First-principles data

Compound; Case; Method; Remark; Result
amorphous Si₃N₄ with surface densities of 4.3 NH₂ and 4.3 NH per nm²; Si2Cl6 adsorbed, 1.16 nm² cell; transition-state theory on optB88-vdW//r2SCAN+rVV10; "not checked against measurements; includes a surface proton's move; one patch of a glass that a learned potential made; the slab has a lower form"; "Arrhenius desorption activation energy of the intact molecule at 250 °C 1.24 eV; 150 °C rate constant for desorption as the intact molecule, as log10(k/s⁻¹) 4.4; 250 °C rate constant for desorption as the intact molecule, as log10(k/s⁻¹) 7.2; 350 °C rate constant for desorption as the intact molecule, as log10(k/s⁻¹) 9.1; 450 °C rate constant for desorption as the intact molecule, as log10(k/s⁻¹) 10.5"
a-Al₂O₃ (7.2 OH/nm²); "Mo(CO)6 adsorbed on a full inhibitor layer of acetylacetone (enol) (bound by Hacac + OH* → C5H7O2* + H2O; 3.6 per nm²), less one molecule per cell,, 1.11 nm² cell"; transition-state theory on HSE06-D3(BJ)//r2SCAN+rVV10; "not checked against measurements; one patch of a glass that a learned potential made; the slab has a lower form; with estimated vibrations"; "Arrhenius desorption activation energy of the intact molecule at 250 °C 0.42 eV; 150 °C rate constant for desorption as the intact molecule, as log10(k/s⁻¹) 11.4; 250 °C rate constant for desorption as the intact molecule, as log10(k/s⁻¹) 12.4; 350 °C rate constant for desorption as the intact molecule, as log10(k/s⁻¹) 13.0"
bare W(110); CF3COOH adsorbed, 1.13 nm² cell; transition-state theory on r2SCAN+rVV10; -; "Arrhenius desorption activation energy of the intact molecule at 250 °C 2.46 eV; lg(A/s⁻¹) for desorption of the undissociated molecule, T = 250 °C 18.7; 150 °C rate constant for desorption as the intact molecule, as log10(k/s⁻¹) -10.6; 250 °C rate constant for desorption as the intact molecule, as log10(k/s⁻¹) -5.0; 350 °C rate constant for desorption as the intact molecule, as log10(k/s⁻¹) -1.2; 450 °C rate constant for desorption as the intact molecule, as log10(k/s⁻¹) 1.5"
amorphous SiO₂ with a methylated surface, used as a model of SiOCH, having 2.8 Si-CH₃ and 1.4 OH per square nanometer; butanethiol adsorbed, 1.45 nm² cell; transition-state theory on rev-vdW-DF2//r2SCAN+rVV10; "not checked against measurements; one patch of a glass that a learned potential made; the slab may have a lower form"; "Arrhenius desorption activation energy of the intact molecule at 250 °C 0.63 eV; 150 °C rate constant for desorption as the intact molecule, as log10(k/s⁻¹) 9.4; 250 °C rate constant for desorption as the intact molecule, as log10(k/s⁻¹) 10.8; 350 °C rate constant for desorption as the intact molecule, as log10(k/s⁻¹) 11.8; 450 °C rate constant for desorption as the intact molecule, as log10(k/s⁻¹) 12.5"
clean (111) facet of Cu; "bis(ethylcyclopentadienyl)ruthenium adsorbed on a full inhibitor layer of acetic acid (bound by AcOH → C2H3O2* + ½ H2; 6.7 per nm²), less one molecule per cell,, 1.48 nm² cell"; transition-state theory on r2SCAN+rVV10; "not checked against measurements; with estimated vibrations"; "Arrhenius desorption activation energy of the intact molecule at 250 °C 0.63 eV; lg(A/s⁻¹) for desorption of the undissociated molecule, T = 250 °C 18.2; 150 °C rate constant for desorption as the intact molecule, as log10(k/s⁻¹) 10.7; 250 °C rate constant for desorption as the intact molecule, as log10(k/s⁻¹) 12.2"
clean (0001) facet of Ru; "MoCl5 adsorbed on a full inhibitor layer of 3-hexyne (bound by hexyne → C6H9* + ½ H2; 3.2 per nm²), less one molecule per cell,, 1.57 nm² cell"; transition-state theory on optB88-vdW//r2SCAN+rVV10; "not checked against measurements; with estimated vibrations"; "Arrhenius desorption activation energy of the intact molecule at 400 °C 2.12 eV; 250 °C rate constant for desorption as the intact molecule, as log10(k/s⁻¹) -1.8; 400 °C rate constant for desorption as the intact molecule, as log10(k/s⁻¹) 2.8; 550 °C rate constant for desorption as the intact molecule, as log10(k/s⁻¹) 5.6"
a-HfO₂ (6.7 OH/nm²); "bis(ethylcyclopentadienyl)ruthenium adsorbed on a full inhibitor layer of (dimethylamino)trimethylsilane (bound by SiMe3(NMe2) + H* → SiC3H9* + C2H7N; 2.5 per nm²), less one molecule per cell,, 1.19 nm² cell"; transition-state theory on optB88-vdW//r2SCAN+rVV10; "not checked against measurements; one patch of a glass that a learned potential made; with estimated vibrations"; "Arrhenius desorption activation energy of the intact molecule at 250 °C 1.20 eV; 150 °C rate constant for desorption as the intact molecule, as log10(k/s⁻¹) 3.9; 250 °C rate constant for desorption as the intact molecule, as log10(k/s⁻¹) 6.7; 350 °C rate constant for desorption as the intact molecule, as log10(k/s⁻¹) 8.5"